First-principles data

At the r2SCAN+rVV10 level, MoO2Cl2 adsorbed on a full inhibitor layer of trimethoxy(phenyl)silane (bound by SiPh(OMe)3 → SiC9H13O3* + ½ H2; 1.3 per nm²) on pristine Mo(110) (supercell area of 1.54 nm²) shows a nearest-neighbor distance from the molecule's O to surface Mo of 2.08 Å, a minimum distance between molybdenum atoms of the molecule and surface molybdenum atoms of 2.63 Å, a z(Mo, precursor) − z(top heavy atom, undisturbed layer) of -3.3 Å and a net QTAIM (Bader) charge of the adsorbed species of -2.43 e.